Simulation summary

gas-phase reaction LaCp2(NMe2) → LaCp2 + NMe2; a collision-limit estimate on PBE0-D3(BJ) (remark: not checked against measurements); upper-limit estimate of log10(k∞ / s⁻¹) at T = 200 °C: -16.7; upper-limit estimate of log10(k∞ / s⁻¹) at T = 300 °C: -10.5; upper-limit estimate of log10(k∞ / s⁻¹) at T = 400 °C: -6.1
gas-phase reaction Sr(dmae)2 → Sr(dmae) + dmae, dmae: 2-dimethylaminoethoxo; a collision-limit estimate on ωB97M(2)//PBE0-D3(BJ) (remark: not checked against measurements); upper-limit estimate of log10(k∞ / s⁻¹) at T = 200 °C: -26.6; upper-limit estimate of log10(k∞ / s⁻¹) at T = 300 °C: -18.3; upper-limit estimate of log10(k∞ / s⁻¹) at T = 400 °C: -12.5
gas-phase reaction RuCp(dmpd) → Ru(dmpd) + Cp, dmpd: 2,4-dimethylpentadienyl; a collision-limit estimate on ωB97M-V//PBE0-D3(BJ) (remark: not checked against measurements; unsure, as CCSD(T) disagrees); upper-limit estimate of log10(k∞ / s⁻¹) at T = 200 °C: -36.7; upper-limit estimate of log10(k∞ / s⁻¹) at T = 300 °C: -26.6; upper-limit estimate of log10(k∞ / s⁻¹) at T = 400 °C: -19.5
gas-phase reaction MnCp(CO)2(py) → MnCp(CO)2 + pyridine, py: pyridine; a collision-limit estimate on ωB97M-V//PBE0-D3(BJ) (remark: not checked against measurements; unsure, as CCSD(T) disagrees; a ground state's spin is unsure); upper-limit estimate of log10(k∞ / s⁻¹) at T = 200 °C: 7.5; upper-limit estimate of log10(k∞ / s⁻¹) at T = 300 °C: 9.8; upper-limit estimate of log10(k∞ / s⁻¹) at T = 400 °C: 11.4
gas-phase reaction TaEt3 → TaEt2 + Et; a collision-limit estimate on ωB97M(2)//PBE0-D3(BJ) (remark: not checked against measurements; a ground state's spin is unsure); upper-limit estimate of log10(k∞ / s⁻¹) at T = 200 °C: -11.3; upper-limit estimate of log10(k∞ / s⁻¹) at T = 300 °C: -5.9; upper-limit estimate of log10(k∞ / s⁻¹) at T = 400 °C: -2.1
gas-phase reaction AlH2Cl → AlH2 + Cl; a collision-limit estimate on r2SCAN-D4//PBE0-D3(BJ) (remark: not checked against measurements); upper-limit estimate of log10(k∞ / s⁻¹) at T = 200 °C: -38.0; upper-limit estimate of log10(k∞ / s⁻¹) at T = 300 °C: -28.5; upper-limit estimate of log10(k∞ / s⁻¹) at T = 400 °C: -21.8
gas-phase reaction Fe(OAc)2 → Fe(OAc) + OAc; a collision-limit estimate on ωB97M(2)//PBE0-D3(BJ) (remark: not checked against measurements; the functionals disagree widely; a ground state's spin is unsure); upper-limit estimate of log10(k∞ / s⁻¹) at T = 200 °C: -33.3; upper-limit estimate of log10(k∞ / s⁻¹) at T = 300 °C: -24.1; upper-limit estimate of log10(k∞ / s⁻¹) at T = 400 °C: -17.6
gas-phase reaction ReF2 → ReF + F; a collision-limit estimate on r2SCAN-D4//PBE0-D3(BJ) (remark: not checked against measurements; a ground state's spin is unsure); upper-limit estimate of log10(k∞ / s⁻¹) at T = 200 °C: -47.0; upper-limit estimate of log10(k∞ / s⁻¹) at T = 300 °C: -35.9; upper-limit estimate of log10(k∞ / s⁻¹) at T = 400 °C: -28.1
gas-phase reaction GaH2(OH) → GaH(OH) + H; a collision-limit estimate on ωB97M-V//PBE0-D3(BJ) (remark: not checked against measurements); upper-limit estimate of log10(k∞ / s⁻¹) at T = 200 °C: -19.7; upper-limit estimate of log10(k∞ / s⁻¹) at T = 300 °C: -13.4; upper-limit estimate of log10(k∞ / s⁻¹) at T = 400 °C: -8.9
the gas-phase reaction AsMe2I → AsMe2 + I; a collision-limit estimate on ωB97M(2)//PBE0-D3(BJ) (remark: not checked against measurements); upper-limit estimate of log10(k∞ / s⁻¹) at T = 200 °C: -8.3; upper-limit estimate of log10(k∞ / s⁻¹) at T = 300 °C: -4.1; upper-limit estimate of log10(k∞ / s⁻¹) at T = 400 °C: -1.1
the gas-phase reaction BiMe2(SiH3) → BiMe2 + SiH3; a collision-limit estimate on CCSD(T)//PBE0-D3(BJ) (remark: not checked against measurements); upper-limit estimate of log10(k∞ / s⁻¹) at T = 200 °C: -6.2; upper-limit estimate of log10(k∞ / s⁻¹) at T = 300 °C: -2.0; upper-limit estimate of log10(k∞ / s⁻¹) at T = 400 °C: 0.9
the gas-phase reaction Nb(OMe)5 → Nb(OMe)4 + OMe; a collision-limit estimate on ωB97M-V//PBE0-D3(BJ) (remark: not checked against measurements); upper-limit estimate of log10(k∞ / s⁻¹) at T = 200 °C: -20.9; upper-limit estimate of log10(k∞ / s⁻¹) at T = 300 °C: -14.0; upper-limit estimate of log10(k∞ / s⁻¹) at T = 400 °C: -9.2
gas-phase reaction As(CF3)3 → As(CF3)2 + CF3; a collision-limit estimate on ωB97M-V//PBE0-D3(BJ) (remark: not checked against measurements); upper-limit estimate of log10(k∞ / s⁻¹) at T = 200 °C: -8.3; upper-limit estimate of log10(k∞ / s⁻¹) at T = 300 °C: -3.4; upper-limit estimate of log10(k∞ / s⁻¹) at T = 400 °C: 0.1
gas-phase reaction GaMe2(nBu) → GaMe2 + nBu; a collision-limit estimate on CCSD(T)//PBE0-D3(BJ) (remark: not checked against measurements); upper-limit estimate of log10(k∞ / s⁻¹) at T = 200 °C: -13.8; upper-limit estimate of log10(k∞ / s⁻¹) at T = 300 °C: -7.9; upper-limit estimate of log10(k∞ / s⁻¹) at T = 400 °C: -3.7
gas-phase reaction Ta(OH)3 → Ta(OH)2 + OH; a collision-limit estimate on CCSD(T)//PBE0-D3(BJ) (remark: not checked against measurements; a ground state's spin is unsure); upper-limit estimate of log10(k∞ / s⁻¹) at T = 200 °C: -40.1; upper-limit estimate of log10(k∞ / s⁻¹) at T = 300 °C: -30.2; upper-limit estimate of log10(k∞ / s⁻¹) at T = 400 °C: -23.3
the gas-phase reaction Ir(iPr-amd)(chd) → Ir(chd) + iPr-amd, chd: 1,3-cyclohexadiene, iPr-amd: N,N'-diisopropylacetamidinato; a collision-limit estimate on r2SCAN-D4//PBE0-D3(BJ) (remark: not checked against measurements); upper-limit estimate of log10(k∞ / s⁻¹) at T = 200 °C: -30.6; upper-limit estimate of log10(k∞ / s⁻¹) at T = 300 °C: -21.5; upper-limit estimate of log10(k∞ / s⁻¹) at T = 400 °C: -15.1
the gas-phase reaction P(OMe)3 → P(OMe)2 + OMe; a collision-limit estimate on r2SCAN-D4//PBE0-D3(BJ) (remark: not checked against measurements); upper-limit estimate of log10(k∞ / s⁻¹) at T = 200 °C: -20.0; upper-limit estimate of log10(k∞ / s⁻¹) at T = 300 °C: -13.2; upper-limit estimate of log10(k∞ / s⁻¹) at T = 400 °C: -8.4
the gas-phase reaction ZnCl(SH) → ZnCl + SH; a collision-limit estimate on CCSD(T)//PBE0-D3(BJ) (remark: not checked against measurements); upper-limit estimate of log10(k∞ / s⁻¹) at T = 200 °C: -22.0; upper-limit estimate of log10(k∞ / s⁻¹) at T = 300 °C: -15.2; upper-limit estimate of log10(k∞ / s⁻¹) at T = 400 °C: -10.4
the gas-phase reaction AlMe2(OAc) → AlMe2 + OAc; a collision-limit estimate on ωB97M(2)//PBE0-D3(BJ) (remark: not checked against measurements); upper-limit estimate of log10(k∞ / s⁻¹) at T = 200 °C: -45.2; upper-limit estimate of log10(k∞ / s⁻¹) at T = 300 °C: -33.9; upper-limit estimate of log10(k∞ / s⁻¹) at T = 400 °C: -26.0
the gas-phase reaction Ca(dmae)2 → Ca(dmae) + dmae, dmae: 2-dimethylaminoethoxo; a collision-limit estimate on CCSD(T)//PBE0-D3(BJ) (remark: not checked against measurements); upper-limit estimate of log10(k∞ / s⁻¹) at T = 200 °C: -31.7; upper-limit estimate of log10(k∞ / s⁻¹) at T = 300 °C: -22.5; upper-limit estimate of log10(k∞ / s⁻¹) at T = 400 °C: -16.1
gas-phase reaction Ca(NH2)2 → Ca(NH2) + NH2; a collision-limit estimate on ωB97M(2)//PBE0-D3(BJ) (remark: not checked against measurements); upper-limit estimate of log10(k∞ / s⁻¹) at T = 200 °C: -17.5; upper-limit estimate of log10(k∞ / s⁻¹) at T = 300 °C: -11.6; upper-limit estimate of log10(k∞ / s⁻¹) at T = 400 °C: -7.4
gas-phase reaction MnCl(CO)5 → MnCl(CO)4 + CO; a collision-limit estimate on CCSD(T)//PBE0-D3(BJ) (remark: not checked against measurements); upper-limit estimate of log10(k∞ / s⁻¹) at T = 200 °C: 6.0; upper-limit estimate of log10(k∞ / s⁻¹) at T = 300 °C: 8.2; upper-limit estimate of log10(k∞ / s⁻¹) at T = 400 °C: 9.7
gas-phase reaction AsMe2(OSiMe3) → AsMe2 + OSiMe3; a collision-limit estimate on CCSD(T)//PBE0-D3(BJ) (remark: not checked against measurements); upper-limit estimate of log10(k∞ / s⁻¹) at T = 200 °C: -21.8; upper-limit estimate of log10(k∞ / s⁻¹) at T = 300 °C: -14.6; upper-limit estimate of log10(k∞ / s⁻¹) at T = 400 °C: -9.6
gas-phase reaction ScCl3(CO) → ScCl3 + CO; a collision-limit estimate on ωB97M-V//PBE0-D3(BJ) (remark: not checked against measurements); upper-limit estimate of log10(k∞ / s⁻¹) at T = 200 °C: 10.1; upper-limit estimate of log10(k∞ / s⁻¹) at T = 300 °C: 11.3; upper-limit estimate of log10(k∞ / s⁻¹) at T = 400 °C: 12.1